First-principles data

## Ba1 Pb1 S3 (No. 62)
r2SCAN results
B_0: 49 GPa

## Ge2 N2 Sn1 (No. 36)
r2SCAN results
average volume per atom: 17.9 Å³/atom

## Hf4Zr6Ir9AuGe2Sb8 (Cm), (15-3) surface
r2SCAN+rVV10 results
remark: may be polar
surface energy γ: 2.04 J/m2

## LaBiO2Te (Cmcm)
r2SCAN results
ΔE_f: -2.13 eV atom⁻¹

## (221)-oriented Pb1 Sn2 Tb1 surface (No. 123)
r2SCAN+rVV10 results
surface energy γ: 0.66 J/m2

## Ca7LaPt2 (C2)
r2SCAN results
density: 3.62 g/cm^3
decomposition energy (negative if stable): 33 meV atom⁻¹
cohesive energy (E_coh): 3.49 eV atom⁻¹
total DOS at the Fermi energy: 0.68 per eV per atom

## Ca2 K1 P6 Pt4 Sr2 Zn2 (No. 164)
r2SCAN results
current spin polarization P (majority minus minority): 0.00 %
lowest intraband plasma frequency over all polarization directions: 0.07 eV
largest plasma energy ħω_p along any direction: 5.65 eV
electron mean free path–resistivity product λρ_0: 17.8 10⁻¹⁶ Ω m²
ρ × λ (best axis): 11.9 10⁻¹⁶ Ω m²
root mean square Fermi velocity: 6.57 10⁵ m/s

## (210)-oriented Hf1 O6 Ta2 surface (No. 136)
r2SCAN results
remark: may be polar
surface energy γ: 1.27 J/m2

## Sn4Ge4SeS7 (P21)
r2SCAN results
electron density-of-states effective mass: 0.53 m0
hole density-of-states effective mass: 0.74 m0
minimum CB to CB+1 separation ΔE_min around the CBM: 0.02 eV
minimum directional electron effective mass: 0.30 m0
largest principal value of the conduction-band effective mass tensor: 0.60 m0
energy separation between the CBM and the opposite-spin conduction band edge: 0.00 eV

## ordered Al₂Ge₀.₅Si₀.₅As₂ (No. 160)
HSE06 results
average volume per atom: 22.7 Å³/atom

## (112̄)-oriented O6 Pb1 Sr2 Ti1 surface (No. 14)
r2SCAN results
surface energy γ: 1.05 J/m2

## K1 La1 Pb4 Se6 (No. 141), temperature: 300
r2SCAN+rVV10 results
r2SCAN-BTE phonon thermal conductivity at room temperature, maximised over all directions: 1.47 W/mK
average LTC at room temperature excluding isotope scattering, from r2SCAN Boltzmann transport calculations: 1.31 W/mK
four-phonon scattering fraction for heat-carrying modes at room temperature from the Boltzmann transport equation with r2SCAN: 16.1 %
thermal-conductivity-weighted median phonon mean free path at room temperature from r2SCAN BTE calculations: 4.3 nm
κ_lat along the a axis at room temperature from the phonon Boltzmann equation in r2SCAN: 1.47 W/mK
component of the lattice thermal conductivity tensor along b at room temperature (DFT-r2SCAN, BTE): 1.47 W/mK